At the B3LYP-D4/C-PCM with no outer waters level, [Ti(H₂PO₂)(OH)₃(H₂O)₂] in water (distorted octahedral, singlet, ligand bound by 1 O; ligand, in any protonation state: hypophosphite) shows a bond length from Ti to the ligand's O of 2.005 Å, a shortest bond length from Ti to hydroxide of 1.829 Å, a longest bond length from Ti to hydroxide of 1.843 Å, a shortest bond length from Ti to water of 2.230 Å and a longest bond length from Ti to water of 2.277 Å.